Q: What does r2SCAN+rVV10 give for a Cl atom (bonded to 3 La of the surface; accepting an H bond from O) of reacted SiHCl3 (split into Cl2HSi (on O) and Cl (on La)) on hydroxylated (0001) surface of hexagonal La<sub>2</sub>O<sub>3</sub> with 10.0 OH groups per nm² (surface coverage 0.83 nm⁻²) (remark: one of several forms of this termination; the surface is metastable, as it has a lower form; other products may be lower)?
A: The shortest Cl–La bond length to the surface is 3.06 Å, the length of the longest bond from chlorine to surface lanthanum is 3.14 Å, the hydrogen-bond distance to the H of the donor O–H group is 2.51 Å and the perpendicular height above the outermost heavy atom of the adsorbate-free substrate is 0.3 Å.